Relaxed structures from a DFT study of interstitial O near the interface of amorphous HfO2 on amorphous InGaZnO4

They can include metastable forms and reference structures, such as a clean host or a free molecule. Learned potentials proposed many of the starting structures, and made any amorphous part.

A periodic cell (Ga20Hf40In20O161Zn20, charge +2), relaxed in r2SCAN:
261
Lattice="11 0 0 0 11 0 0 0 26.3517" pbc="T T T"
O 7.931 1.127 0.056
In 1.688 9.357 0.202
O 5.239 0.004 0.462
O 4.252 5.644 0.462
O 5.787 7.902 0.597
Ga 0.857 4.33 0.691
O 3.35 8.259 0.703
In 9.636 2.098 0.947
O 10.373 5.607 0.911
Zn 5.248 1.991 0.996
O 0.195 7.969 1.112
O 7.594 9.707 1.421
O 7.214 5.434 1.788
In 1.904 1.029 1.927
O 0.714 2.799 1.948
In 4.772 9.57 1.882
In 9.701 9.56 1.876
O 0.751 10.296 1.857
Zn 7.252 0.547 2.011
O 1.834 5.331 1.987
Zn 7.038 7.531 2.012
O 3.68 2.139 2.199
Ga 9.037 5.47 2.294
In 3.619 6.601 2.303
O 6.621 2.381 2.38
Ga 0.632 6.744 2.45
O 8.863 7.471 2.418
O 9.24 0.737 2.624
O 9.228 3.602 2.664
Zn 2.977 3.773 2.879
Zn 6.182 4.176 2.917
O 3.183 10.449 2.906
O 5.287 7.793 2.967
O 1.948 7.795 3.163
O 5.867 10.863 3.381
O 4.511 4.873 3.479
Ga 1.561 9.59 3.605
Zn 4.247 0.952 3.738
O 10.471 5.877 3.658
In 0.126 3.798 3.796
Zn 8.117 2.437 3.875
O 10.386 9.291 3.952
O 1.208 0.637 4.111
In 10.186 0.376 4.617
O 2.016 3.942 4.573
O 7.657 6.029 4.603
In 9.165 7.603 4.592
Ga 6.84 10.395 4.847
In 5.765 7.219 4.91
O 6.753 3.281 5.05
O 3.632 6.768 5.007
O 7.319 8.676 4.979
O 8.156 0.708 5.226
O 10.186 2.628 5.209
O 3.741 1.738 5.413
O 2.047 9.421 5.462
In 3.634 4.757 5.59
Ga 7.256 4.815 5.92
In 2.015 0.622 6.097
Zn 5.423 2.165 6.091
Ga 2.963 7.987 6.153
O 5.969 0.076 6.34
O 5.619 5.571 6.38
O 9.926 7.527 6.533
O 10.948 10.747 6.515
O 4.757 8.44 6.723
Zn 0.391 8.814 6.815
Ga 10.624 3.059 6.952
Ga 7.734 0.977 7.095
O 0.069 4.768 7.448
O 8.333 4.887 7.418
O 1.821 7.449 7.47
Ga 4.869 10.125 7.475
O 0.991 1.927 7.61
O 3.258 4.484 7.622
Ga 9.756 6.092 7.623
O 6.443 2.23 7.732
O 3.139 10.713 7.71
O 9.174 2.171 7.77
Zn 5.526 6.931 7.788
Zn 1.728 5.616 8.128
O 8.444 10.593 8.079
In 10.389 0.401 8.453
O 7.189 7.248 8.703
In 7.795 3.464 8.938
O 0.574 9.547 8.854
O 5.731 10.39 9.067
Zn 2.018 2.279 9.161
Ga 4.182 4.519 9.303
O 4.502 6.424 9.322
In 7.574 9.166 9.262
Ga 2.358 9.994 9.257
Zn 5.504 1.398 9.433
O 10.243 6.679 9.359
O 3.936 2.653 9.556
O 6.088 4.461 10.035
O 3.623 8.892 9.995
O 2.379 5.402 10.136
Ga 10.886 8.341 10.09
O 2.148 0.464 10.289
O 7.164 1.944 10.284
O 10.091 0.958 10.412
O 8.977 3.978 10.618
In 6.332 6.573 10.582
Ga 3.131 7.14 10.566
O 9.261 9.049 10.615
Ga 9.613 5.697 10.805
O 1.359 2.758 10.948
Ga 4.934 9.838 11.016
O 1.382 7.908 11.091
O 6.475 8.746 11.097
O 5.054 0.667 11.282
In 8.319 0.643 11.361
Zn 0.643 0.611 11.559
In 3.376 1.842 11.571
Zn 6.768 3.355 11.711
Ga 1.696 4.411 11.657
O 8.175 6.448 11.653
O 10.98 5.204 11.922
O 4.539 6.788 11.938
O 3.513 3.93 12.118
In 9.842 3.232 12.461
In 8.583 8.456 12.572
O 0.25 9.945 12.551
O 4.294 9.512 12.761
O 7.916 2.168 12.882
Ga 4.46 5.228 12.902
Ga 1.034 8.327 12.971
O 8.042 10.501 13.02
O 10.772 1.559 13.186
O 6.196 4.553 13.158
O 2.642 1.006 13.316
O 10.376 7.481 13.376
Zn 5.504 8.242 13.401
O 1.999 6.687 13.45
O 1.19 3.921 13.584
Zn 7.763 5.812 13.74
O 7.196 7.645 13.863
O 9.374 4.602 14.002
Zn 10.27 10.722 13.95
Hf 0.212 5.716 14.136
Zn 3.259 10.313 14.141
Hf 1.428 2.122 14.45
Hf 7.413 0.975 14.61
O 4.244 5.497 14.73
O 1.856 8.864 14.712
O 5.648 2.265 15.047
O 4.714 8.207 15.242
Hf 2.981 7.119 15.258
Hf 5.681 4.239 15.391
O 8.962 10.887 15.373
O 0.673 0.324 15.493
O 8.419 2.367 15.704
O 7.342 5.231 15.711
O 6.076 10.838 15.701
O 2.878 2.615 15.823
O 1.638 5.645 15.83
O 0.086 2.812 15.906
O 10.188 6.02 15.918
O 3.349 10.72 16.044
Hf 9.191 4.265 16.206
Hf 10.003 1.168 16.543
Hf 4.505 1.267 16.486
Hf 5.833 9.04 16.719
Hf 1.305 9.744 16.695
O 7.502 8.044 16.907
O 2.398 7.864 17.112
O 10.803 8.271 17.116
O 5.376 4.297 17.325
Hf 0.593 6.423 17.443
Hf 1.766 3.373 17.451
O 10.884 4.343 17.648
O 10.496 10.617 17.79
O 5.064 7.411 17.851
O 5.835 1.476 18.006
O 8.307 4.617 17.982
Hf 6.775 6.109 18.101
Hf 9.036 8.764 18.111
O 3.47 2.286 18.235
O 9.344 2.007 18.265
O 2.259 10.261 18.333
O 2.117 5.153 18.539
O 5.115 9.917 18.481
O 7.963 10.419 18.512
O 1.035 1.988 18.625
Hf 3.541 8.51 18.985
Hf 5.208 3.238 19.123
O 8.136 7.179 19.16
Hf 9.837 3.796 19.309
O 10.587 6.128 19.314
Hf 9.692 0.445 19.592
Hf 2.558 0.85 19.647
Hf 6.318 0.265 19.704
O 5.866 5.309 19.686
O 1.665 7.779 19.66
O 9.949 8.964 19.965
O 6.837 2.533 20.119
O 4.561 1.283 20.344
Hf 1.391 5.771 20.357
O 0.535 0.177 20.57
O 8.668 4.792 20.589
O 4.284 7.611 20.64
O 3.011 9.932 20.592
O 9.728 2.204 20.723
O 0.446 4.038 20.718
O 4.162 3.853 20.759
O 8.107 0.239 20.853
Hf 9.248 6.71 20.909
Hf 0.811 9.139 21.005
O 2.278 1.996 21.351
O 5.99 9.939 21.392
Hf 4.67 5.73 21.561
Hf 7.473 3.579 21.702
O 0.158 7.028 21.733
Hf 0.391 2.242 21.848
O 7.827 7.821 21.779
O 2.559 5.962 21.962
Hf 4.191 9.223 22.23
Hf 4.113 2.337 22.283
O 6.492 5.249 22.31
Hf 8.007 9.777 22.255
O 10.125 9.569 22.506
O 2.088 8.692 22.568
O 4.082 0.219 22.825
O 6.137 2.446 22.846
O 8.92 5.766 22.925
O 5.098 7.424 23.118
O 8.686 2.94 23.187
O 4.127 4.274 23.178
O 0.648 0.817 23.422
Hf 1.492 6.976 23.423
O 0.383 3.393 23.506
Hf 7.193 6.826 23.588
O 8.582 0.185 23.991
O 7.491 8.878 23.968
O 3.236 2.092 24.246
Hf 9.675 4.421 24.291
Hf 10.442 10.431 24.325
O 6.151 0.341 24.542
O 3.888 9.278 24.542
Hf 7.271 2.085 24.555
O 0.059 6.025 24.598
O 2.9 6.297 24.663
O 0.625 8.611 24.842
Hf 4.157 0.24 24.881
O 5.767 5.763 24.914
Hf 1.201 2.07 24.985
Hf 4.027 4.272 25.144
O 8.397 6.46 25.35
Hf 4.428 7.381 25.35
O 8.141 3.735 25.498
O 5.505 2.921 25.671
O 6.338 8.347 25.705
Hf 7.433 10.153 25.664
O 10.849 0.786 25.904
O 10.686 3.345 25.91
Hf 10.143 7.29 25.858
O 9.391 9.315 25.898
O 2.242 3.671 25.984
O 2.427 0.405 26.141
Zn 7.004 5.106 26.257

A periodic cell (Ga20Hf40In20O161Zn20, charge +2), relaxed in r2SCAN:
261
Lattice="11 0 0 0 11 0 0 0 26.3517" pbc="T T T"
O 7.821 0.874 0.128
O 6.003 8.368 0.131
In 1.723 9.316 0.219
O 4.317 5.72 0.443
O 5.135 0.078 0.482
O 3.408 8.241 0.701
Ga 0.979 4.276 0.816
In 9.488 2.115 0.885
Zn 5.218 2.008 1.02
O 10.595 5.609 1.043
O 0.225 8.01 1.119
Zn 6.96 7.419 1.585
O 7.586 9.7 1.589
O 7.143 5.323 1.753
In 4.836 9.52 1.813
In 9.722 9.59 1.832
O 0.786 10.302 1.867
Zn 7.237 0.536 2.041
In 1.929 1.024 1.956
O 0.868 2.84 2.103
O 1.929 5.313 2.108
Ga 9.005 5.458 2.222
O 8.796 7.386 2.172
O 3.709 2.117 2.266
O 6.711 2.377 2.326
In 3.646 6.568 2.298
Ga 0.647 6.723 2.441
O 9.246 0.79 2.623
O 9.273 3.627 2.637
O 5.378 7.716 2.8
O 3.244 10.398 2.886
Zn 2.953 3.704 3.012
Zn 6.208 4.126 3.02
O 1.956 7.792 3.149
O 5.901 10.869 3.384
O 4.524 4.821 3.533
Ga 1.632 9.581 3.585
O 10.437 5.941 3.675
Zn 4.255 0.881 3.76
In 0.127 3.876 3.841
Zn 8.222 2.431 3.886
O 10.297 9.275 3.897
O 1.239 0.593 4.113
O 7.669 5.997 4.54
In 9.146 7.582 4.514
In 10.209 0.347 4.595
O 1.994 3.963 4.706
In 5.809 7.197 4.788
O 3.692 6.821 4.944
Ga 6.875 10.379 4.852
O 6.783 3.282 5.005
O 7.321 8.652 4.972
O 8.187 0.693 5.226
O 10.178 2.636 5.194
O 3.758 1.704 5.412
O 2.056 9.415 5.452
In 3.657 4.819 5.608
Ga 7.276 4.82 5.9
In 2.023 0.616 6.103
Zn 5.439 2.163 6.07
Ga 3.004 8 6.135
O 5.995 0.077 6.334
O 5.651 5.602 6.348
O 9.923 7.524 6.482
O 10.959 10.74 6.499
O 4.771 8.46 6.722
Zn 0.399 8.794 6.78
Ga 10.64 3.058 6.941
Ga 7.752 0.981 7.09
O 0.077 4.766 7.446
O 8.348 4.894 7.397
O 1.838 7.427 7.417
Ga 4.883 10.136 7.476
O 1.001 1.924 7.61
O 3.29 4.508 7.628
Ga 9.773 6.106 7.592
O 6.466 2.25 7.707
O 3.153 10.729 7.712
O 9.193 2.173 7.763
Zn 5.558 6.959 7.758
Zn 1.738 5.613 8.121
O 8.462 10.597 8.072
In 10.406 0.399 8.444
O 7.213 7.269 8.694
O 0.593 9.544 8.831
In 7.824 3.472 8.93
O 5.75 10.414 9.064
Zn 2.036 2.287 9.157
Ga 4.209 4.537 9.303
O 4.537 6.44 9.309
O 10.268 6.688 9.335
In 7.593 9.184 9.266
Ga 2.367 10.007 9.253
Zn 5.524 1.424 9.427
O 3.953 2.671 9.55
O 6.117 4.47 10.032
O 3.645 8.905 9.965
O 2.397 5.428 10.132
Ga 10.905 8.347 10.075
O 2.162 0.474 10.293
O 7.192 1.953 10.277
O 10.111 0.96 10.404
Ga 3.155 7.161 10.549
O 9.003 3.986 10.612
In 6.362 6.587 10.564
O 9.285 9.06 10.613
Ga 9.637 5.707 10.784
O 1.384 2.777 10.946
Ga 4.943 9.873 10.99
O 1.403 7.941 11.084
O 6.485 8.772 11.099
O 5.074 0.697 11.275
In 8.345 0.662 11.373
Zn 0.656 0.636 11.561
In 3.394 1.86 11.572
O 8.205 6.467 11.632
Zn 6.793 3.37 11.703
Ga 1.715 4.434 11.654
O 10.995 5.224 11.921
O 4.564 6.805 11.924
O 3.538 3.953 12.104
In 9.862 3.264 12.477
In 8.621 8.476 12.577
O 0.266 9.98 12.569
O 4.274 9.53 12.718
O 7.944 2.195 12.886
Ga 4.487 5.248 12.89
Ga 1.059 8.366 12.969
O 8.106 10.528 13.048
O 10.812 1.597 13.194
O 6.221 4.57 13.156
O 2.694 1.045 13.344
Zn 5.509 8.251 13.318
O 2.011 6.725 13.445
O 10.402 7.51 13.385
O 1.222 3.959 13.58
Zn 7.781 5.829 13.731
O 7.194 7.649 13.812
O 9.383 4.637 14.016
Zn 10.3 10.769 13.974
Hf 0.227 5.743 14.14
Zn 3.326 10.35 14.154
Hf 1.47 2.166 14.464
Hf 7.463 1.019 14.637
O 4.254 5.524 14.716
O 1.888 8.91 14.712
O 5.688 2.304 15.056
Hf 3.002 7.151 15.236
O 4.711 8.26 15.155
Hf 5.69 4.268 15.381
O 9.017 10.946 15.421
O 0.718 0.373 15.524
O 8.465 2.417 15.73
O 7.332 5.29 15.744
O 6.109 10.914 15.705
O 1.649 5.68 15.818
O 2.909 2.655 15.854
O 0.134 2.861 15.912
O 10.201 6.049 15.933
O 3.438 10.742 16.071
Hf 9.191 4.317 16.244
Hf 4.552 1.33 16.531
Hf 10.054 1.235 16.598
O 7.549 8.352 16.676
Hf 5.781 9.11 16.652
Hf 1.336 9.777 16.68
O 2.432 7.885 17.105
O 10.845 8.321 17.051
O 5.386 4.253 17.314
Hf 0.623 6.462 17.425
Hf 1.77 3.378 17.485
O 10.86 4.324 17.688
O 5.098 7.424 17.766
O 10.471 10.643 17.82
Hf 9.026 8.901 17.928
O 8.278 4.63 18.017
O 5.876 1.485 18.07
Hf 6.651 6.069 18.063
O 9.329 2.031 18.314
O 3.485 2.284 18.275
O 2.267 10.272 18.337
O 2.099 5.182 18.549
O 5.112 9.901 18.509
O 1.046 1.93 18.581
O 7.968 10.494 18.555
O 8.069 7.291 18.945
Hf 3.518 8.516 18.968
Hf 5.261 3.235 19.187
O 10.58 6.147 19.228
Hf 9.752 3.838 19.353
Hf 9.613 0.475 19.645
O 5.74 5.35 19.612
O 1.625 7.795 19.642
Hf 6.273 0.179 19.727
Hf 2.556 0.867 19.653
O 9.931 8.905 19.897
O 6.9 2.746 20.237
O 4.609 1.293 20.39
Hf 1.311 5.769 20.362
O 0.47 0.179 20.595
Hf 9.236 6.958 20.604
O 4.208 7.594 20.607
O 2.969 9.934 20.601
O 0.434 4.009 20.702
O 8.717 4.964 20.68
O 9.678 2.236 20.777
O 4.09 3.823 20.751
O 8.049 0.183 20.934
Hf 0.783 9.14 20.999
O 2.268 1.959 21.389
O 5.949 9.851 21.405
Hf 4.531 5.707 21.505
O 0.065 7.032 21.696
Hf 0.372 2.209 21.886
Hf 7.599 3.682 21.884
O 7.909 7.772 21.859
O 2.453 5.935 21.985
O 6.344 5.251 22.152
Hf 4.126 9.213 22.239
Hf 4.131 2.33 22.305
Hf 7.871 9.757 22.377
O 10.023 9.558 22.536
O 2.017 8.675 22.572
O 4.043 0.201 22.834
O 6.18 2.482 22.952
O 4.958 7.353 23.081
O 4.077 4.27 23.182
O 8.789 2.71 23.296
O 8.498 5.281 23.26
Hf 7.016 6.721 23.449
Hf 1.427 6.957 23.445
O 0.618 0.77 23.463
O 0.437 3.35 23.558
O 8.47 0.046 24.034
O 7.076 8.796 24.036
O 3.271 2.096 24.293
Hf 9.697 4.23 24.433
Hf 10.393 10.378 24.361
Hf 7.332 1.869 24.546
O 10.936 6.023 24.535
O 3.866 9.242 24.536
O 6.08 0.255 24.591
O 2.855 6.319 24.71
Hf 4.089 0.214 24.871
O 5.837 5.782 24.917
O 0.582 8.596 24.88
Hf 1.208 2.024 25.032
Hf 3.985 4.311 25.147
O 8.22 7.031 25.211
Hf 4.484 7.382 25.348
O 8.263 3.323 25.732
O 5.543 3.067 25.781
O 8.622 5.76 25.829
Hf 7.251 9.924 25.77
O 10.74 0.793 25.901
Hf 10.146 7.232 25.948
O 10.8 3.317 26.037
O 9.313 9.293 25.955
O 2.353 0.387 26.123
O 2.302 3.624 26.051
Zn 6.794 4.647 26.295

A periodic cell (Ga20Hf40In20O161Zn20), relaxed in r2SCAN:
261
Lattice="11 0 0 0 11 0 0 0 26.3517" pbc="T T T"
O 7.888 1.04 0.053
In 1.727 9.298 0.204
O 4.38 5.704 0.422
O 4.907 0.262 0.546
Ga 0.901 4.33 0.711
O 3.429 8.246 0.692
In 9.539 2.179 0.881
O 10.396 5.596 0.913
Zn 5.174 2.119 1.033
O 0.241 7.948 1.101
O 7.635 9.725 1.461
O 7.227 5.456 1.756
O 0.757 10.296 1.835
In 1.891 1.048 1.904
Zn 7.06 7.578 1.864
In 9.723 9.581 1.866
In 4.749 9.665 1.857
Zn 7.242 0.584 2.002
O 0.732 2.834 1.972
O 1.863 5.365 1.984
In 3.657 6.62 2.193
O 3.622 2.209 2.26
Ga 9.037 5.502 2.276
O 6.619 2.436 2.353
O 8.888 7.486 2.39
Ga 0.663 6.762 2.474
O 9.236 0.812 2.617
O 9.23 3.641 2.667
O 5.352 7.837 2.795
Zn 2.948 3.837 2.929
Zn 6.196 4.23 2.909
O 3.159 10.483 2.924
O 1.977 7.832 3.151
O 5.847 10.905 3.377
O 4.524 4.937 3.472
Ga 1.554 9.615 3.602
Zn 4.223 0.991 3.742
O 10.486 5.905 3.663
Zn 8.1 2.455 3.833
In 0.118 3.82 3.799
O 10.392 9.325 3.946
O 1.197 0.669 4.106
In 10.179 0.419 4.601
O 1.996 4.041 4.617
O 7.668 6.05 4.569
In 9.167 7.63 4.559
In 5.785 7.242 4.787
Ga 6.833 10.428 4.83
O 7.313 8.706 4.944
O 6.752 3.316 5.028
O 3.679 6.856 4.962
O 8.155 0.735 5.217
O 10.2 2.655 5.223
O 3.729 1.766 5.425
O 2.036 9.454 5.462
In 3.654 4.844 5.574
Ga 7.261 4.846 5.899
In 2.003 0.653 6.094
Zn 5.418 2.207 6.083
Ga 2.994 8.04 6.139
O 5.967 0.122 6.317
O 5.635 5.634 6.337
O 9.93 7.552 6.508
O 10.942 10.778 6.507
O 4.769 8.499 6.706
Zn 0.399 8.839 6.795
Ga 10.633 3.086 6.962
Ga 7.733 1.011 7.087
O 8.339 4.917 7.398
O 1.837 7.46 7.429
O 0.074 4.796 7.455
Ga 4.873 10.175 7.466
O 0.996 1.951 7.622
O 3.281 4.514 7.594
Ga 9.76 6.124 7.609
O 6.462 2.279 7.705
Zn 5.547 6.991 7.745
O 3.133 10.741 7.705
O 9.185 2.195 7.775
Zn 1.745 5.635 8.111
O 8.448 10.618 8.059
In 10.389 0.421 8.45
O 7.2 7.288 8.686
O 0.587 9.563 8.844
In 7.795 3.491 8.931
O 5.743 10.435 9.038
Zn 2.024 2.295 9.175
Ga 4.199 4.546 9.275
O 4.508 6.457 9.269
O 10.253 6.704 9.345
In 7.553 9.213 9.258
Ga 2.374 10.013 9.257
Zn 5.497 1.407 9.447
O 3.934 2.686 9.559
O 6.095 4.49 10.013
O 3.639 8.917 9.997
O 2.401 5.406 10.121
Ga 10.89 8.364 10.086
O 2.151 0.481 10.29
O 7.174 1.972 10.277
O 10.09 0.951 10.418
Ga 3.15 7.154 10.547
O 9.022 3.985 10.586
In 6.33 6.607 10.56
O 9.261 9.063 10.606
Ga 9.631 5.708 10.789
O 1.339 2.769 10.954
O 1.391 7.915 11.074
O 6.477 8.783 11.084
Ga 4.912 9.852 11.105
O 5.061 0.677 11.313
In 8.306 0.653 11.361
Zn 0.648 0.613 11.565
In 3.389 1.844 11.581
Ga 1.705 4.422 11.649
O 8.18 6.449 11.621
Zn 6.761 3.34 11.706
O -0.001 5.226 11.91
O 4.542 6.754 11.884
O 3.494 3.92 12.149
In 9.87 3.228 12.437
O 0.266 9.942 12.55
In 8.575 8.453 12.556
O 4.218 9.415 12.778
O 7.932 2.169 12.883
Ga 4.465 5.232 12.886
Ga 1.052 8.323 12.963
O 8.041 10.501 13.019
O 6.19 4.534 13.137
O 10.774 1.549 13.191
O 2.633 1.001 13.319
O 2.006 6.683 13.437
O 10.382 7.485 13.364
Zn 5.508 8.251 13.478
O 1.164 3.911 13.585
Zn 7.76 5.792 13.717
O 7.207 7.622 13.841
O 9.38 4.597 13.977
Zn 10.285 10.712 13.956
Hf 0.214 5.721 14.128
Zn 3.277 10.315 14.156
Hf 1.427 2.116 14.46
Hf 7.419 0.958 14.614
O 4.256 5.509 14.715
O 1.845 8.85 14.727
O 5.654 2.245 15.04
Hf 2.983 7.125 15.259
O 4.7 8.211 15.31
Hf 5.669 4.222 15.384
O 8.972 10.871 15.376
O 0.672 0.307 15.509
O 8.426 2.345 15.715
O 7.338 5.197 15.678
O 6.092 10.819 15.71
O 2.878 2.616 15.829
O 1.637 5.646 15.818
O 0.083 2.785 15.915
O 10.188 6.007 15.91
O 3.352 10.728 16.056
Hf 9.189 4.253 16.189
Hf 4.527 1.259 16.507
Hf 10.002 1.146 16.566
Hf 1.3 9.72 16.707
Hf 5.833 9.029 16.763
O 7.508 8.034 16.907
O 2.397 7.84 17.123
O 10.801 8.246 17.12
O 5.369 4.237 17.312
Hf 0.598 6.399 17.443
Hf 1.764 3.34 17.467
O 10.881 4.322 17.641
O 10.475 10.588 17.808
O 5.085 7.383 17.89
O 5.85 1.444 18.021
O 8.303 4.59 17.954
Hf 6.746 6.088 18.121
Hf 9.031 8.735 18.119
O 3.467 2.257 18.246
O 9.327 1.966 18.296
O 2.243 10.236 18.342
O 2.111 5.128 18.54
O 5.099 9.895 18.515
O 7.952 10.384 18.543
O 1.022 1.956 18.63
Hf 3.549 8.47 19.006
Hf 5.218 3.189 19.135
O 8.116 7.155 19.174
Hf 9.822 3.764 19.296
O 10.58 6.1 19.309
Hf 9.66 0.406 19.628
Hf 6.304 0.223 19.741
Hf 2.558 0.82 19.656
O 5.832 5.264 19.664
O 1.657 7.742 19.66
O 9.962 8.913 19.955
O 6.835 2.471 20.159
O 4.553 1.246 20.352
Hf 1.383 5.743 20.364
O 8.627 4.749 20.539
O 0.505 0.153 20.586
O 3 9.906 20.597
O 0.432 4.002 20.697
O 4.266 7.563 20.65
O 9.671 2.191 20.773
O 4.151 3.806 20.76
O 8.107 0.151 20.907
Hf 9.252 6.657 20.902
Hf 0.785 9.103 21.004
O 2.269 1.968 21.355
O 5.99 9.894 21.431
Hf 4.669 5.677 21.555
Hf 7.53 3.5 21.734
O 0.156 6.985 21.736
Hf 0.383 2.216 21.849
O 7.883 7.781 21.831
O 2.551 5.913 21.97
O 6.51 5.181 22.243
Hf 4.112 2.293 22.304
Hf 4.164 9.219 22.255
Hf 7.919 9.732 22.352
O 10.1 9.519 22.523
O 2.062 8.659 22.553
O 4.063 0.204 22.829
O 6.134 2.398 22.867
O 8.95 5.628 22.862
O 5.107 7.393 23.116
O 4.125 4.252 23.175
O 8.639 2.899 23.319
O 0.641 0.789 23.418
Hf 1.529 6.946 23.432
O 0.364 3.364 23.498
Hf 7.23 6.69 23.552
O 8.543 0.039 23.999
O 7.309 8.735 24.08
O 3.247 2.079 24.278
Hf 10.455 10.39 24.318
Hf 9.663 4.401 24.362
O 3.822 9.245 24.474
O 6.114 0.3 24.641
Hf 7.195 2.06 24.642
O 0.108 5.986 24.596
O 2.97 6.324 24.676
O 5.851 5.697 24.809
O 0.639 8.579 24.846
Hf 4.095 0.213 24.888
Hf 1.188 2.056 24.986
Hf 4.029 4.336 25.143
O 8.504 6.277 25.264
Hf 4.572 7.396 25.296
O 5.557 3.023 25.698
O 8.23 3.603 25.696
Hf 7.457 10.056 25.691
O 10.741 0.821 25.865
O 10.755 3.36 25.917
Hf 10.18 7.238 25.859
O 9.397 9.227 25.889
O 2.278 3.667 26
O 2.296 0.367 26.072
Zn 6.934 4.983 26.26
O 6.464 7.724 26.343
O 5.734 9.001 26.28
